Formula & Symmetry & Case & Functional & RMS displacement of Al along one axis at 298 K (r2SCAN) [angstrom] \\
\hline
AlV2C MAX phase & #194 & element: Al & r2SCAN, harmonic & 0.071 \\